Calculated properties

r2SCAN meta-GGA predicts that Ge3LaPt(100) (space group P2/m) (d_slab = 8.5 Å) has a γ_surf of 1.1 J/m^2. PET-OMat-S (machine-learned potential) gives ordered In0.2Ga0.8As(010) (space group Cm) (d_slab = 8.1 Å) a γ_surf of 0.5 J/m^2. SCAN+rVV10 gives CuMg2Sc2(110) (space group I4/mmm) (d_slab = 9.2 Å) (remark: doubtful: it includes the strain energy of another functional's geometry) a γ_surf of 1.2 J/m^2. vdW-DF-cx gives the (010) surface of Ca3Zn (space group Pnma) (5.0 Å film) (remark: doubtful: it includes the strain energy of another functional's geometry) a γ_surf of 0.8 J/m^2. DFT (PBEsol) predicts that NiO2Pt(11-20) (space group R-3m) (d_slab = 5.7 Å) (remark: not the ground state) has a γ_surf of 1.4 J/m^2. r2SCAN+D3(BJ) predicts that ordered TaW0.2Mo0.8(110) (space group P4/mmm) (d_slab = 4.5 Å) has a γ_surf of 3.4 J/m^2. r2SCAN+rVV10 predicts that Al2NiSr(110) (space group Cmcm) (d_slab = 7.7 Å) has a γ_surf of 1.3 J/m^2. r2SCAN meta-GGA predicts that L12 MnPt3(311) (space group Pm-3m) (d_slab = 5.8 Å) (remark: doubtful: it includes the strain energy of another functional's geometry) has a γ_surf of 2.1 J/m^2.